Computed values

Compound; Theory; Energy relative to the initial configuration [eV]
Si: silicon with 2 B added and 1 Si removed, structure c02dc7; PBEsol; -0.44